Calculated properties

Formula, Symmetry, Case, Method, Remark, Result
Cr₂AlInSe₆, "Cm, No. 8", spin polarization neglected, rev-vdW-DF2, -, volume 20.8 Å³ per atom
cubic perovskite LaCuO₃, -, -, r2SCAN, -, density of states within about 0.2 eV of the Fermi level 0.220 states/eV per atom
IrRhSi₂, "P2₁/m, No. 11", (010) plane strained biaxially by +1%, r2SCAN, -, lattice constant a 5.614 Å; lattice constant b 3.111 Å; lattice constant c 6.405 Å; density 10.43 g/cm³; mean distance to the nearest neighbour 2.413 Å; shortest distance from Ir to its first shell of neighbours 2.420 Å
Al₅PtPd₂, "I4/mmm, No. 139", -, r2SCAN, -, volume 14.5 Å³ per atom
InAlO₃, "R3c, No. 161", -, MACE-MPA-0+D3(BJ) (machine-learned potential), without LO-TO splitting, highest zone-center phonon frequency 673 cm⁻¹
Mg₃Cu₂Pb₂P₄, "P-3m1, No. 164", -, PBEsol, -, formation energy -0.32 eV per atom
Ti₃FeS₆, "R-3, No. 148", -, PBEsol, -, volume 15.5 Å³ per atom
WTiSi₃C₅, "P3m1, No. 156", -, PET-OMat-S (machine-learned potential), without LO-TO splitting, highest zone-center phonon frequency 806 cm⁻¹
ZnGa2S4, Fd-3m, -, PBEsol, -, volume 18.3 Å³ per atom
PbZnOTe, "P6₃mc, No. 186", -, r2SCAN, -, volume 23.3 Å³ per atom
W₂MoSe₆, "P-6m2, No. 187", -, LDA, -, mean electron effective mass 0.55 electron masses
Cu₂GaAlS₄, "I-4, No. 82", +3% uniaxial strain parallel to [110], PBEsol, -, volume 18.4 Å³ per atom